r2SCAN+rVV10 with HSE06 band edges predicts that a Te_Bi center in monoclinic BiSb7Te12 in C2/m (remark: further charges may be stable) has a zero phonon line (hole capture at charge -1) of 0.27 eV, a relaxation energy (hole capture at charge -1) of 0.12 eV, a mean phonon energy (hole capture at charge -1) of 12 meV, a lower bound on the Huang Rhys factor (hole capture at charge -1) of 9.7 and a classical barrier to nonradiative capture (hole capture at charge -1) of 0.05 eV.